Relaxed structures from a DFT study of these cases:
- Co(CO)3(NO) adsorbed on a full inhibitor layer of aniline (bound by aniline → C6H6N* + ½ H2; 4.5 per nm²) on bare TiN(100)
- the reaction Co(CO)3(NO) → O* + C3CoNO3* at a full inhibitor layer of aniline (bound by aniline → C6H6N* + ½ H2; 4.5 per nm²) on bare TiN(100)
- the reaction Co(CO)3(NO) → Co(CO)3* + NO* at a full inhibitor layer of aniline (bound by aniline → C6H6N* + ½ H2; 4.5 per nm²) on bare TiN(100)
- the reaction [C6H6N]* + Co(CO)3(NO) → [C6H6N]Co(CO)2(NO)* + CO at a full inhibitor layer of aniline (bound by aniline → C6H6N* + ½ H2; 4.5 per nm²) on bare TiN(100)
- Co(CO)3(NO) adsorbed on a full inhibitor layer of aniline (bound by aniline → C6H6N* + ½ H2; 4.5 per nm²), less one molecule per cell, on bare TiN(100)
- the reaction Co(CO)3(NO) → O* + C3CoNO3* at a full inhibitor layer of aniline (bound by aniline → C6H6N* + ½ H2; 4.5 per nm²), less one molecule per cell, on bare TiN(100)

They can include metastable forms and reference structures, such as a clean host or a free molecule. Learned potentials proposed many of the starting structures, and made any amorphous part.

A slab (C51CoH48N89O4Ti80, net moment 0.9 μB), relaxed in r2SCAN+rVV10 with the first 80 atoms held:
273
Lattice="13.3585 0 0 0 13.3585 0 0 0 32.5" pbc="T T F"
N 0 0 6
N 6.679 0 6
Ti 4.676 0.668 6
Ti 11.355 0.668 6
N 2.672 1.336 6
N 9.351 1.336 6
Ti 0.668 2.004 6
Ti 7.347 2.004 6
N 5.343 2.672 6
N 12.023 2.672 6
Ti 3.34 3.34 6
Ti 10.019 3.34 6
N 1.336 4.008 6
N 8.015 4.008 6
Ti 6.011 4.676 6
Ti 12.691 4.676 6
N 4.008 5.343 6
N 10.687 5.343 6
Ti 2.004 6.011 6
Ti 8.683 6.011 6
N 0 6.679 6
N 6.679 6.679 6
Ti 4.676 7.347 6
Ti 11.355 7.347 6
N 2.672 8.015 6
N 9.351 8.015 6
Ti 0.668 8.683 6
Ti 7.347 8.683 6
N 5.343 9.351 6
N 12.023 9.351 6
Ti 3.34 10.019 6
Ti 10.019 10.019 6
N 1.336 10.687 6
N 8.015 10.687 6
Ti 6.011 11.355 6
Ti 12.691 11.355 6
N 4.008 12.023 6
N 10.687 12.023 6
Ti 2.004 12.691 6
Ti 8.683 12.691 6
Ti 0 0 8.112
Ti 6.679 0 8.112
N 4.676 0.668 8.112
N 11.355 0.668 8.112
Ti 2.672 1.336 8.112
Ti 9.351 1.336 8.112
N 0.668 2.004 8.112
N 7.347 2.004 8.112
Ti 5.343 2.672 8.112
Ti 12.023 2.672 8.112
N 3.34 3.34 8.112
N 10.019 3.34 8.112
Ti 1.336 4.008 8.112
Ti 8.015 4.008 8.112
N 6.011 4.676 8.112
N 12.691 4.676 8.112
Ti 4.008 5.343 8.112
Ti 10.687 5.343 8.112
N 2.004 6.011 8.112
N 8.683 6.011 8.112
Ti 0 6.679 8.112
Ti 6.679 6.679 8.112
N 4.676 7.347 8.112
N 11.355 7.347 8.112
Ti 2.672 8.015 8.112
Ti 9.351 8.015 8.112
N 0.668 8.683 8.112
N 7.347 8.683 8.112
Ti 5.343 9.351 8.112
Ti 12.023 9.351 8.112
N 3.34 10.019 8.112
N 10.019 10.019 8.112
Ti 1.336 10.687 8.112
Ti 8.015 10.687 8.112
N 6.011 11.355 8.112
N 12.691 11.355 8.112
Ti 4.008 12.023 8.112
Ti 10.687 12.023 8.112
N 2.004 12.691 8.112
N 8.683 12.691 8.112
Ti 4.717 0.622 10.218
Ti 11.378 0.647 10.21
N 2.689 1.318 10.238
N 9.356 1.33 10.229
Ti 0.677 1.987 10.207
Ti 7.352 2.023 10.231
N 5.341 2.678 10.249
N 12.023 2.673 10.233
Ti 3.321 3.356 10.222
Ti 9.995 3.356 10.206
N 1.343 3.996 10.245
Ti 6.04 4.71 10.245
Ti 12.74 4.68 10.215
N 10.689 5.34 10.238
Ti 1.976 6.007 10.217
Ti 8.638 6.008 10.217
Ti 11.391 7.32 10.201
N 2.669 8.012 10.244
N 9.347 8.011 10.236
Ti 0.679 8.69 10.215
N 5.338 9.36 10.193
N 12.014 9.355 10.239
Ti 9.978 10.032 10.216
Ti 12.719 11.371 10.216
N 10.677 12.022 10.248
Ti 1.989 12.65 10.24
Ti 8.624 12.686 10.225
N 6.683 0.008 10.251
N 8.014 4.012 10.253
N 4.01 5.355 10.265
N 0 6.681 10.25
N 6.664 6.699 10.277
Ti 4.683 7.387 10.324
Ti 7.278 8.701 10.291
Ti 3.376 10.015 10.258
N 1.334 10.678 10.259
N 8.005 10.681 10.27
Ti 6.025 11.332 10.347
N 4.018 12.013 10.288
N 0.008 13.356 10.256
Ti 2.687 1.335 12.215
Ti 9.362 1.356 12.209
Ti 5.361 2.676 12.226
Ti 12.031 2.658 12.213
Ti 10.692 5.329 12.22
Ti 9.38 7.994 12.21
Ti 12.008 9.337 12.21
N 3.274 10.008 12.218
Ti 10.675 12.033 12.234
N 4.664 0.661 12.345
N 11.322 0.667 12.307
N 0.686 1.994 12.266
N 7.368 2.038 12.318
N 3.363 3.308 12.323
N 10.058 3.322 12.296
N 12.685 4.658 12.337
Ti 3.997 5.308 12.307
N 1.98 5.994 12.284
N 8.705 6.018 12.289
N 4.645 7.299 12.307
N 11.333 7.337 12.326
N 7.474 8.638 12.307
N 0.606 8.691 12.33
N 10.021 10.02 12.321
N 12.648 11.365 12.328
N 6.114 11.51 12.3
N 2.023 12.684 12.325
N 8.704 12.708 12.33
N 6.007 4.694 12.375
Ti 2.551 7.964 12.408
Ti 13.334 0.04 12.517
Ti 1.356 3.962 12.502
Ti 8.076 4.029 12.526
Ti 13.296 6.637 12.534
Ti 8.007 10.636 12.543
Ti 4.039 12.017 12.515
Ti 6.637 6.745 12.573
Ti 1.243 10.703 12.603
Ti 6.688 0.032 12.66
Ti 4.316 9.472 13.79
N 2.875 8.422 14.226
O 4.209 11.283 14.208
H 9.824 8.565 14.332
N 13.305 0.508 14.428
H 9.464 1.638 14.438
N 1.47 3.884 14.439
H 7.203 1.288 14.529
H 2.965 1.586 14.455
N 8.417 4.145 14.455
O 3.713 5.52 14.457
N 13.33 6.728 14.503
N 8.062 10.618 14.524
N 1.344 10.949 14.525
H 1.997 11.733 14.483
N 6.695 0.402 14.583
H 0.498 1.333 14.645
H 11.881 4.448 14.588
N 6.802 6.879 14.556
H 11.786 11.687 14.626
H 7.306 7.748 14.733
H 1.04 4.752 14.753
H 8.168 5.086 14.751
H 0.596 7.486 14.783
H 7.582 11.437 14.895
H 5.721 4.448 15.001
C 3.64 6.365 15.259
C 9.517 8.825 15.34
C 2.71 2.017 15.422
C 9.319 2.093 15.417
C 2.006 3.231 15.518
C 8.84 3.408 15.534
C 11.887 12.255 15.549
C 12.699 0.04 15.566
C 12.12 4.877 15.555
C 12.856 6.073 15.625
C 8.659 9.923 15.554
H 12.873 9.351 15.693
C 6.549 6.271 15.781
H 5.648 11.596 15.796
C 6.305 0.272 15.911
C 5.931 5.016 15.897
Co 3.458 7.967 15.918
C 1.254 10.612 15.856
H 10.727 7.271 16.178
H 9.933 0.301 16.394
H 3.647 0.394 16.442
H 6.798 2.31 16.385
C 10.082 8.115 16.391
C 4.811 8.97 16.395
C 0.246 9.787 16.368
H 2.984 11.775 16.379
C 5.806 12.439 16.448
C 9.603 1.321 16.529
C 3.111 1.326 16.554
H 11.323 3.212 16.617
C 11.802 4.176 16.706
H 10.797 10.833 16.695
C 11.36 11.751 16.724
C 12.919 0.679 16.802
C 6.438 1.368 16.778
H 0.181 1.568 16.831
C 1.835 3.764 16.812
C 8.762 3.939 16.838
C 2.172 11.173 16.77
H 1.349 4.724 16.915
C 13.176 6.554 16.906
H 7.428 7.862 16.92
C 8.439 10.289 16.9
H 8.456 4.969 16.966
C 6.903 6.921 16.975
H 0.407 7.453 16.974
O 5.651 9.519 16.965
C 5.535 4.526 17.131
H 7.81 11.145 17.107
H 4.99 3.592 17.175
C 2.851 7.604 17.557
C 9.829 8.483 17.706
C 0.113 9.612 17.739
C 2.852 1.83 17.823
C 9.455 1.845 17.807
C 5.498 12.346 17.8
C 2.236 3.071 17.939
C 9.047 3.166 17.948
C 9.005 9.582 17.946
C 11.595 12.378 17.941
C 12.38 0.169 17.968
C 12.108 4.68 17.966
C 6.143 1.267 18.123
C 12.785 5.89 18.055
H 12.641 9.024 18.111
C 2.044 10.971 18.132
C 6.544 6.41 18.21
H 5.128 11.407 18.189
C 5.822 5.224 18.298
H 10.263 7.918 18.522
O 2.605 7.263 18.623
C 0.999 10.199 18.63
C 5.678 0.069 18.653
H 9.657 1.225 18.671
H 3.154 1.27 18.698
H 6.277 2.137 18.757
H 2.756 11.434 18.806
H 12.581 0.673 18.907
H 2.058 3.508 18.915
H 8.948 3.609 18.933
H 11.835 4.123 18.854
H 11.192 11.958 18.855
H 13.059 6.303 19.021
H 8.799 9.898 18.962
H 6.813 6.96 19.105
H 5.497 4.843 19.259
H 0.877 10.057 19.697
H 5.45 13.339 19.708

A slab (C51CoH48N89O4Ti80), relaxed in r2SCAN+rVV10 with the first 80 atoms held:
273
Lattice="13.3585 0 0 0 13.3585 0 0 0 32.5" pbc="T T F"
N 0 0 6
N 6.679 0 6
Ti 4.676 0.668 6
Ti 11.355 0.668 6
N 2.672 1.336 6
N 9.351 1.336 6
Ti 0.668 2.004 6
Ti 7.347 2.004 6
N 5.343 2.672 6
N 12.023 2.672 6
Ti 3.34 3.34 6
Ti 10.019 3.34 6
N 1.336 4.008 6
N 8.015 4.008 6
Ti 6.011 4.676 6
Ti 12.691 4.676 6
N 4.008 5.343 6
N 10.687 5.343 6
Ti 2.004 6.011 6
Ti 8.683 6.011 6
N 0 6.679 6
N 6.679 6.679 6
Ti 4.676 7.347 6
Ti 11.355 7.347 6
N 2.672 8.015 6
N 9.351 8.015 6
Ti 0.668 8.683 6
Ti 7.347 8.683 6
N 5.343 9.351 6
N 12.023 9.351 6
Ti 3.34 10.019 6
Ti 10.019 10.019 6
N 1.336 10.687 6
N 8.015 10.687 6
Ti 6.011 11.355 6
Ti 12.691 11.355 6
N 4.008 12.023 6
N 10.687 12.023 6
Ti 2.004 12.691 6
Ti 8.683 12.691 6
Ti 0 0 8.112
Ti 6.679 0 8.112
N 4.676 0.668 8.112
N 11.355 0.668 8.112
Ti 2.672 1.336 8.112
Ti 9.351 1.336 8.112
N 0.668 2.004 8.112
N 7.347 2.004 8.112
Ti 5.343 2.672 8.112
Ti 12.023 2.672 8.112
N 3.34 3.34 8.112
N 10.019 3.34 8.112
Ti 1.336 4.008 8.112
Ti 8.015 4.008 8.112
N 6.011 4.676 8.112
N 12.691 4.676 8.112
Ti 4.008 5.343 8.112
Ti 10.687 5.343 8.112
N 2.004 6.011 8.112
N 8.683 6.011 8.112
Ti 0 6.679 8.112
Ti 6.679 6.679 8.112
N 4.676 7.347 8.112
N 11.355 7.347 8.112
Ti 2.672 8.015 8.112
Ti 9.351 8.015 8.112
N 0.668 8.683 8.112
N 7.347 8.683 8.112
Ti 5.343 9.351 8.112
Ti 12.023 9.351 8.112
N 3.34 10.019 8.112
N 10.019 10.019 8.112
Ti 1.336 10.687 8.112
Ti 8.015 10.687 8.112
N 6.011 11.355 8.112
N 12.691 11.355 8.112
Ti 4.008 12.023 8.112
Ti 10.687 12.023 8.112
N 2.004 12.691 8.112
N 8.683 12.691 8.112
N 6.676 -0.001 10.248
Ti 4.694 0.639 10.213
Ti 11.39 0.632 10.218
N 2.675 1.331 10.23
N 9.355 1.323 10.24
Ti 0.671 2.024 10.215
Ti 7.345 1.996 10.219
N 5.334 2.681 10.235
N 12.013 2.675 10.242
Ti 9.98 3.345 10.223
Ti 3.304 3.364 10.219
N 1.336 4.015 10.249
Ti 6.065 4.694 10.221
Ti 12.731 4.691 10.223
N 4.014 5.348 10.244
N 10.69 5.344 10.249
Ti 1.966 6.01 10.226
Ti 8.658 6.009 10.244
Ti 4.719 7.331 10.219
N 2.674 8.008 10.248
N 5.348 9.352 10.243
N 12.019 9.355 10.185
Ti 3.321 10.025 10.23
Ti 6.03 11.362 10.218
N 3.997 12.016 10.237
Ti 1.956 12.68 10.232
Ti 8.648 12.667 10.237
N 0 0.002 10.25
N 8.017 4.002 10.258
N 6.693 6.689 10.267
N 13.351 6.685 10.261
Ti 11.381 7.387 10.27
N 9.372 8.02 10.278
Ti 0.612 8.689 10.261
Ti 7.376 8.688 10.253
Ti 10.06 10.035 10.284
N 1.328 10.675 10.256
N 8.022 10.681 10.257
Ti 12.685 11.32 10.265
N 10.678 12.034 10.275
Ti 2.666 1.358 12.211
Ti 9.323 1.361 12.235
Ti 5.353 2.67 12.211
Ti 12.041 2.661 12.219
Ti 4.021 5.352 12.225
Ti 2.686 8.006 12.241
Ti 5.344 9.337 12.23
N 12.732 11.408 12.245
N 4.647 0.692 12.284
N 11.372 0.698 12.341
N 0.676 2.03 12.274
N 7.335 1.982 12.296
N 3.342 3.355 12.317
N 6.001 4.681 12.347
N 12.682 4.658 12.323
Ti 10.674 5.275 12.251
N 2.026 6.022 12.326
N 8.718 6.005 12.324
N 11.333 7.27 12.291
Ti 9.441 8.044 12.336
N 0.747 8.624 12.273
N 7.356 8.693 12.335
N 3.333 10.013 12.343
N 10.012 10.026 12.292
N 5.972 11.346 12.309
Ti 3.995 11.995 12.264
N 2.008 12.684 12.324
N 8.645 12.71 12.304
N 10.021 3.32 12.354
N 4.679 7.343 12.363
Ti 1.28 10.637 12.397
Ti 6.625 0.015 12.524
Ti 0.043 0.053 12.533
Ti 8.01 3.969 12.539
Ti 6.686 6.678 12.549
Ti 13.285 6.735 12.501
Ti 10.66 12.115 12.454
Ti 1.371 4.01 12.583
Ti 7.962 10.68 12.555
Ti 11.879 9.981 13.526
H 3.782 12.921 14.084
H 10.56 6.045 14.224
H 2.902 8.936 14.255
N 11.13 11.333 14.322
H 3.828 2.66 14.4
N 0.654 10.349 14.4
N 6.412 0.024 14.479
N 0.363 0.052 14.472
H 9.641 1.72 14.489
N 7.82 3.742 14.474
N 1.421 3.858 14.529
N 13.2 6.568 14.473
N 6.877 6.776 14.51
O 9.776 8.257 14.536
N 7.966 10.708 14.474
O 10.406 12.379 14.501
H 7.696 7.355 14.691
H 8.756 11.322 14.696
H 1.214 12.888 14.653
H 11.962 2.034 14.755
H 7.191 4.466 14.814
H 5.6 9.394 14.824
H 0.571 4.283 14.898
H 4.632 5.363 14.912
H 0.739 6.792 14.899
H 0.212 11.147 14.86
H 7.254 0.332 14.967
C 4.216 12.456 14.967
C 11.021 5.693 15.143
C 2.277 8.679 15.109
C 10.648 8.681 15.252
C 8.995 1.794 15.366
C 3.372 2.649 15.381
C 12.362 6.018 15.41
C 1.137 9.458 15.35
C 5.513 12.843 15.356
C 8.078 2.852 15.486
H 2.358 11.575 15.521
C 2.12 3.258 15.562
C 7.407 10.265 15.646
C 13.24 0.558 15.661
C 12.324 1.612 15.691
C 6.398 6.319 15.711
C 6.18 9.591 15.725
C 5.195 5.601 15.813
H 3.649 7.22 15.833
H 9.118 5.129 15.904
C 3.332 11.879 15.874
C 10.157 5.288 16.149
C 2.763 7.795 16.059
H 9.97 0.15 16.308
H 5.059 1.708 16.275
C 9.241 0.934 16.43
C 4.074 2.112 16.449
Co 11.535 9.336 16.542
C 0.554 9.347 16.63
C 7.437 3.003 16.734
C 12.805 5.786 16.73
C 5.828 12.697 16.723
H 8.982 11.115 16.792
C 0.307 0.027 16.893
C 11.855 2.111 16.891
H 11.138 2.917 16.878
C 1.602 3.262 16.872
H 6.72 3.802 16.854
C 7.111 6.565 16.904
H 8.038 7.129 16.852
H 13.2 10.137 16.939
C 8.078 10.534 16.852
H 1.032 12.58 16.899
H 0.624 3.687 17.042
H 0.483 5.988 16.962
H 4.72 8.707 17.006
C 5.676 9.207 16.955
H 3.74 4.713 17.099
C 4.691 5.223 17.05
H 6.8 13.025 17.062
C 3.674 11.714 17.201
C 2.176 7.695 17.314
C 11.204 10.927 17.261
C 10.602 5.127 17.451
C 1.086 8.505 17.602
C 4.926 12.169 17.621
C 8.617 1.116 17.655
C 3.545 2.119 17.731
C 11.947 5.36 17.724
C 7.711 2.164 17.797
C 2.296 2.699 17.929
C 10.995 8.416 17.914
H 2.982 11.257 17.899
O 10.844 11.823 17.892
C 13.19 0.529 18.091
C 12.279 1.577 18.102
C 6.624 6.15 18.128
H 2.588 7.019 18.055
C 6.372 9.452 18.135
C 7.586 10.122 18.075
H 9.913 4.824 18.23
C 5.398 5.493 18.216
H 8.845 0.451 18.479
H 4.1 1.686 18.554
H 0.63 8.487 18.585
H 7.202 2.33 18.74
H 12.33 5.223 18.73
H 5.209 12.086 18.664
O 10.472 7.941 18.823
H 1.846 2.708 18.915
H 0.175 0.091 19.023
H 11.892 1.969 19.035
H 7.197 6.368 19.023
H 8.145 10.342 18.978
H 5.96 9.125 19.082
H 5.002 5.182 19.176

A slab (C51CoH48N89O4Ti80), relaxed in r2SCAN+rVV10 with the first 80 atoms held:
273
Lattice="13.3585 0 0 0 13.3585 0 0 0 32.5" pbc="T T F"
N 0 0 6
N 6.679 0 6
Ti 4.676 0.668 6
Ti 11.355 0.668 6
N 2.672 1.336 6
N 9.351 1.336 6
Ti 0.668 2.004 6
Ti 7.347 2.004 6
N 5.343 2.672 6
N 12.023 2.672 6
Ti 3.34 3.34 6
Ti 10.019 3.34 6
N 1.336 4.008 6
N 8.015 4.008 6
Ti 6.011 4.676 6
Ti 12.691 4.676 6
N 4.008 5.343 6
N 10.687 5.343 6
Ti 2.004 6.011 6
Ti 8.683 6.011 6
N 0 6.679 6
N 6.679 6.679 6
Ti 4.676 7.347 6
Ti 11.355 7.347 6
N 2.672 8.015 6
N 9.351 8.015 6
Ti 0.668 8.683 6
Ti 7.347 8.683 6
N 5.343 9.351 6
N 12.023 9.351 6
Ti 3.34 10.019 6
Ti 10.019 10.019 6
N 1.336 10.687 6
N 8.015 10.687 6
Ti 6.011 11.355 6
Ti 12.691 11.355 6
N 4.008 12.023 6
N 10.687 12.023 6
Ti 2.004 12.691 6
Ti 8.683 12.691 6
Ti 0 0 8.112
Ti 6.679 0 8.112
N 4.676 0.668 8.112
N 11.355 0.668 8.112
Ti 2.672 1.336 8.112
Ti 9.351 1.336 8.112
N 0.668 2.004 8.112
N 7.347 2.004 8.112
Ti 5.343 2.672 8.112
Ti 12.023 2.672 8.112
N 3.34 3.34 8.112
N 10.019 3.34 8.112
Ti 1.336 4.008 8.112
Ti 8.015 4.008 8.112
N 6.011 4.676 8.112
N 12.691 4.676 8.112
Ti 4.008 5.343 8.112
Ti 10.687 5.343 8.112
N 2.004 6.011 8.112
N 8.683 6.011 8.112
Ti 0 6.679 8.112
Ti 6.679 6.679 8.112
N 4.676 7.347 8.112
N 11.355 7.347 8.112
Ti 2.672 8.015 8.112
Ti 9.351 8.015 8.112
N 0.668 8.683 8.112
N 7.347 8.683 8.112
Ti 5.343 9.351 8.112
Ti 12.023 9.351 8.112
N 3.34 10.019 8.112
N 10.019 10.019 8.112
Ti 1.336 10.687 8.112
Ti 8.015 10.687 8.112
N 6.011 11.355 8.112
N 12.691 11.355 8.112
Ti 4.008 12.023 8.112
Ti 10.687 12.023 8.112
N 2.004 12.691 8.112
N 8.683 12.691 8.112
Ti 4.708 0.637 10.203
Ti 11.383 0.647 10.22
N 2.679 1.33 10.238
N 9.36 1.328 10.235
Ti 0.667 1.999 10.231
Ti 7.354 2.009 10.222
N 5.339 2.68 10.233
N 12.017 2.674 10.238
Ti 3.307 3.355 10.217
Ti 9.991 3.352 10.22
Ti 6.057 4.697 10.222
Ti 12.739 4.68 10.224
N 4.008 5.349 10.248
N 10.685 5.341 10.244
Ti 1.963 5.999 10.216
Ti 8.636 6.004 10.216
Ti 11.376 7.33 10.211
Ti 4.7 7.35 10.237
N 2.679 8.014 10.236
N 9.35 8.011 10.23
Ti 0.671 8.679 10.235
Ti 7.333 8.694 10.245
N 12.019 9.357 10.239
Ti 3.333 10.048 10.249
Ti 9.993 10.035 10.215
Ti 12.733 11.368 10.243
N 4.008 12.023 10.241
N 10.687 12.022 10.247
Ti 1.975 12.674 10.244
Ti 8.64 12.679 10.225
N 0.003 0.002 10.259
N 6.683 0.003 10.266
N 1.339 3.998 10.254
N 8.018 4.005 10.251
N 6.674 6.693 10.261
N 13.354 6.682 10.252
N 5.337 9.363 10.259
N 1.341 10.677 10.273
N 8.014 10.682 10.262
Ti 6.039 11.363 10.256
Ti 2.667 1.346 12.219
Ti 9.35 1.344 12.218
Ti 5.353 2.673 12.203
Ti 12.033 2.659 12.221
Ti 3.999 5.344 12.235
Ti 10.671 5.338 12.23
Ti 2.649 8.01 12.222
Ti 9.347 8.022 12.21
Ti 12.028 9.338 12.219
Ti 10.691 12.024 12.238
N 4.671 0.71 12.251
N 11.331 0.665 12.326
N 0.677 2.007 12.336
N 7.358 2.021 12.295
N 3.362 3.33 12.342
N 10.041 3.327 12.331
N 6.004 4.679 12.345
N 12.68 4.669 12.323
N 2.007 6.012 12.32
N 8.695 6.015 12.319
N 4.64 7.341 12.332
N 11.31 7.348 12.294
N 0.658 8.666 12.342
N 7.357 8.69 12.345
Ti 5.344 9.357 12.313
N 3.346 10.011 12.344
N 10.048 10.003 12.319
Ti 4.009 12.052 12.32
N 1.992 12.697 12.325
N 8.697 12.693 12.332
N 6.032 11.379 12.366
N 12.689 11.351 12.374
Ti 8.054 4.002 12.537
Ti 13.312 6.647 12.489
Ti 6.649 6.657 12.521
Ti 1.371 10.663 12.481
Ti 13.348 13.34 12.542
Ti 1.377 3.997 12.551
Ti 8.061 10.688 12.552
Ti 6.663 13.349 12.582
O 3.957 12.487 14.271
H 6.994 1.397 14.408
N 13.06 6.745 14.445
H 2.743 8.102 14.422
H 9.22 8.191 14.367
N 13.301 0.209 14.511
N 6.656 0.439 14.504
H 9.443 1.669 14.461
N 8.149 4.041 14.499
N 1.435 4.118 14.503
N 6.568 6.804 14.484
N 8.279 10.732 14.527
H 11.983 4.27 14.566
O 5.24 9.498 14.603
H 11.818 11.333 14.593
H 5.227 4.494 14.739
H 1.041 5.035 14.725
H 0.082 7.637 14.75
H 7.045 7.671 14.722
N 1.417 10.482 14.664
H 0.508 1.007 14.797
H 2.782 1.781 14.75
H 7.762 4.936 14.803
H 8.071 11.664 14.88
H 0.778 11.19 15.028
C 4.359 9.929 15.244
C 9.186 2.049 15.448
C 2.229 8.249 15.369
C 9.025 8.561 15.369
N 3.571 12.39 15.422
C 11.901 4.85 15.478
C 12.397 6.167 15.506
C 11.927 11.841 15.546
C 8.559 3.301 15.58
C 5.243 5.11 15.634
C 5.909 6.351 15.602
C 1.5 9.446 15.601
C 8.562 9.876 15.563
C 12.691 13.025 15.615
C 2.418 2.219 15.681
C 1.733 3.448 15.663
C 6.275 0.303 15.827
H 6.238 11.52 15.856
Co 3.067 10.831 15.974
H 6.141 2.425 16.141
H 2.982 6.402 16.123
H 9.587 6.675 16.204
H 9.978 0.304 16.399
C 2.413 7.295 16.352
C 9.252 7.684 16.418
C 6.119 12.417 16.446
C 9.512 1.272 16.547
C 6.063 1.451 16.609
H 11.157 3.202 16.612
C 11.463 4.238 16.643
H 10.877 10.319 16.612
C 12.289 6.868 16.719
H 12.585 7.907 16.738
C 11.404 11.26 16.693
H 3.26 0.653 16.848
H 4.216 3.662 16.826
C 4.698 4.63 16.818
C 5.935 7.11 16.792
H 6.42 8.08 16.782
C 12.847 0.263 16.886
C 2.711 1.581 16.878
C 8.333 3.763 16.895
C 1.362 3.995 16.911
H 0.842 4.944 16.93
C 1.002 9.62 16.924
C 8.415 10.278 16.911
H 0.05 1.187 16.966
H 7.861 4.732 17.033
H 0.412 10.502 17.139
H 8.147 11.304 17.119
C 1.924 7.507 17.637
C 9.045 8.092 17.729
C 2.786 11.468 17.659
C 9.259 1.739 17.832
C 5.839 12.328 17.803
C 11.455 4.921 17.854
C 11.853 6.252 17.877
C 1.234 8.675 17.918
C 11.581 11.852 17.938
C 5.783 1.359 17.958
C 8.677 2.994 17.991
C 4.773 5.371 17.991
C 5.384 6.622 17.963
C 8.639 9.404 17.959
C 12.304 13.042 18.019
C 2.327 2.13 18.095
C 1.647 3.345 18.098
H 5.736 11.347 18.253
H 2.095 6.762 18.404
H 5.64 2.269 18.529
H 9.203 7.402 18.547
C 5.68 0.114 18.573
H 9.509 1.128 18.691
H 11.131 4.418 18.757
H 11.824 6.821 18.799
H 11.168 11.388 18.826
O 2.691 11.777 18.758
H 4.345 4.981 18.907
H 5.431 7.229 18.86
H 0.847 8.862 18.913
H 12.452 0.168 18.978
H 2.559 1.613 19.019
H 8.475 3.376 18.985
H 1.332 3.796 19.033
H 8.5 9.76 18.975
H 5.457 0.037 19.63
O 8.805 7.297 23.195
C 9.126 7.589 24.234
